First-principles data

Q: What does r²SCAN+rVV10 give for the reaction Ta-O-H* + AlMe3 → Ta-O-AlMe2* + CH4 (next cycle's ligand exchange; following O-H* + TaCl5 → O-TaCl4* + HCl and then O-TaCl4* + H2O → O-TaCl3(OH)* + HCl and then O-TaCl3(OH)* + H2O → O-TaCl2(OH)2* + HCl and then O-TaCl2(OH)2* + H2O → O-TaCl(OH)3* + HCl and then O-TaCl(OH)3* + H2O → O-Ta(OH)4* + HCl; the grafted Ta is bonded to one O and one OH of the surface) on α-cristobalite SiO2(101) with 4.9 single silanols per nm² (1.63 nm² cell) (remark: not checked against measurements)?
A: The adsorption energy before reaction (negative if bound) is -1.57 eV, the reaction energy (from the separated reactants to the separated products) is -2.73 eV, the reaction energy (from the separated reactants to the separated products, at the best site found) is -2.86 eV, the reaction energy (from the separated reactants to the adsorbed products, before desorption) is -2.81 eV and the desorption energy of the gaseous product is 0.08 eV.